First-principles data

When TlIn2CrBr6 (P2_1/c, no. 14) is calculated with r2SCAN+U+rVV10, the Tl 6s electron count per atom (filled states) is 1.9, the occupied Tl 6s band centre relative to the VBM is -4.35 eV, the Tl 6p electron count per atom (filled states) is 0.9, the In 5s electron count per atom (filled states) is 1.9, the occupied In 5s band centre relative to the VBM is -2.38 eV and the In 5p electron count per atom (filled states) is 0.9.
When Rb4PbO4 (P-1, no. 2) is calculated with DFT-r2SCAN, the O 2p electron count per atom (filled states) is 5.1 and the occupied O 2p band centre relative to the VBM is -0.66 eV.
We ran r2SCAN+rVV10 on BaMn2Sb2 (I4/mmm, no. 139) and found that its Sb 5p electron count per atom (filled states) is 4.5 and its occupied Sb 5p band centre relative to the VBM is -2.49 eV.
We ran DFT-r2SCAN on AgNiTe (P4/nmm) and found that its Te 5p electron count per atom (filled states) is 4.5 and its centroid of the occupied Te 5p PDOS (E_F = 0) is -4.40 eV.
When Zr2Re (P4_2/mnm, no. 136) is calculated with DFT-r2SCAN, the Zr 4d electron count per atom (filled states) is 3.1, the centroid of the occupied Zr 4d PDOS (E_F = 0) is -1.53 eV, the Re 5d electron count per atom (filled states) is 6.0 and the centroid of the occupied Re 5d PDOS (E_F = 0) is -2.29 eV.
When Ti3CTe3 (P2_1/m, no. 11) is calculated with DFT-r2SCAN, the Ti 3d electron count per atom (filled states) is 2.8, the centroid of the occupied Ti 3d PDOS (E_F = 0) is -2.36 eV, the C 2p electron count per atom (filled states) is 3.4, the centroid of the occupied C 2p PDOS (E_F = 0) is -3.58 eV, the Te 5s electron count per atom (filled states) is 1.8 and the centroid of the occupied Te 5s PDOS (E_F = 0) is -11.36 eV.
When Zr2Ru3Ga2 (C2/m) is calculated with DFT-r2SCAN, the Zr 4d electron count per atom (filled states) is 2.9, the centroid of the occupied Zr 4d PDOS (E_F = 0) is -2.61 eV, the Ru 4d electron count per atom (filled states) is 7.4, the centroid of the occupied Ru 4d PDOS (E_F = 0) is -2.32 eV, the Ga 4s electron count per atom (filled states) is 1.1 and the centroid of the occupied Ga 4s PDOS (E_F = 0) is -7.21 eV.
We ran DFT-r2SCAN on Ba2MgGa3 (Cm, no. 8) and found that its Ba 5p electron count per atom (filled states) is 5.9, its centroid of the occupied Ba 5p PDOS (E_F = 0) is -13.78 eV, its Ga 4s electron count per atom (filled states) is 1.4, its centroid of the occupied Ga 4s PDOS (E_F = 0) is -5.78 eV, its Ga 4p electron count per atom (filled states) is 2.8 and its centroid of the occupied Ga 4p PDOS (E_F = 0) is -1.73 eV.